Calculated properties

crystal & symmetry & case & method & remark & result \\
\hline
Ac2NTe(102) surface & P4/nmm & - & DFT (PBEsol) & - & work function 2.7 eV \\
PdZn2O4 & P4_122 & - & r2SCAN meta-GGA & - & formation energy -1.2 eV per atom \\
Ti11PtO24 & Cm & - & r2SCAN meta-GGA & - & magnetic moment 0.0 μB per atom \\
ordered Mg0.125Zn0.875O & P3m1 & - & derived from a search for surface states (r2SCAN) & may differ on a face or cut of like energy & share of the crystal's semilocal gap that the face keeps 74 % \\
Zr5Te6 & P63/mmc & - & r2SCAN+rVV10 & - & formation energy -1.0 eV per atom \\
NiGeTe & P213 & (100) surface, no spin & r2SCAN meta-GGA & - & surface energy 0.5 J/m² \\
Mg24Sr11Sb24 & R-3 & - & r2SCAN meta-GGA & - & theoretical band gap 0.0 eV \\
Sr3PdO4 & P2/m & - & r2SCAN meta-GGA & - & density 5.70 g/cm³; energy above competing phases 46 meV/atom; cohesive energy 5.02 eV/atom \\
WSi2N4 & R3m & - & r2SCAN meta-GGA & - & magnetic moment 0.0 μB per atom \\
Au2ZnO4 & Fddd & - & r2SCAN meta-GGA & - & shear modulus 27 GPa; Young's modulus 74 GPa \\
Bi2Nb3Na & P4/mmm & - & r2SCAN meta-GGA & - & mean surface energy of the equilibrium shape 0.66 J/m²; share of the equilibrium shape on its main form of face 43 %; flatness of the equilibrium shape 1.78; elongation of the equilibrium shape 1; formation energy of a 5 nm particle -0.043 eV per atom \\
RhBi3 & Pnma & - & r2SCAN meta-GGA & - & shear modulus 14.9 GPa; Young's modulus 40 GPa \\
Al2Ca3As2Se2 & R-3m & neutral missing Se atom (VSe), Se-rich & r2SCAN+rVV10 & - & formation energy 5.1 eV \\
Al16Ga15Si2As31(01-12) surface & R3m & - & r2SCAN meta-GGA & - & surface energy 1.0 J/m² \\
Y7As3Se6 & C2/m & - & HSE06 hybrid DFT & - & theoretical band gap 0.5 eV \\
Au2Pt6PdNb3 & Cm & - & r2SCAN meta-GGA & - & bulk modulus 231 GPa \\